formula & system & theory & remark & Ga 2p3/2 binding energy shift relative to the substrate peak [eV] \\
\hline
pristine GaN (10-10) facet & surface Ga atom (bonded to 3 N, and to N of the adsorbate; level with the adsorbate-free surface's top heavy atom) beside reacted SiH3(NiPr2) (split into C6H16NSi (on Ga and N) and H (on Ga)), surface coverage 1.01 nm⁻² & HSE06 ΔSCF on r2SCAN+rVV10 geometries & its lab check passed, but had no case like this; other products may be lower & 0.49 \\
hydroxylated β-Ga2O3(010) (5.8 terminal OH/nm², 5.8 bridging OH/nm²) & Ga atom (in C4H10GaO; bonded to O and C, and to 2 O of the surface) of the adsorbed product of the step O-GaEt2* + N2O → O-GaEt(OEt)* + N2 (earlier: GaEt3 binds at O-H and loses Et as C2H6), surface coverage 0.73 nm⁻² & HSE06 ΔSCF on r2SCAN+rVV10 geometries & its lab check passed, but had no case like this; the product may have lower forms & 0.37 \\